* W(110) with 25% of its top-layer atoms replaced by Ta: r2SCAN+rVV10 (remark: the added element's arrangement is assumed) E_d − E_F (outermost-layer Ta atoms) 0.87 eV, E_d − E_F (outermost-layer W atoms) 0.09 eV